| formula | case | theory | density of states N(E) averaged over approximately EF ± 0.2 eV [states/eV per atom] | average band velocity magnitude at EF [10⁵ m/s] | E(ε) − E(0) [meV/atom] | applied uniaxial stress (σ > 0 for tension) [GPa] |
|---|---|---|---|---|---|---|
| cubic ZrN | [001] axis strained uniaxially by -0.8% | rSCAN | 0.317 | 10.59 | 1.349 | -4.343 |